First-principles data

Compound; Space group; Case; Method; Strain energy [meV per atom]; Applied uniaxial stress (σ > 0 for tension) [GPa]
GeSiO4; P2_1, No. 4; +1% uniaxial strain along [100]; PBE; 0.181; 0.576
Hf2ZrNiSi4; Pm, No. 6; +2% uniaxial strain along [010]; MACE-MPA-0 (machine-learned potential); 2.893; 2.818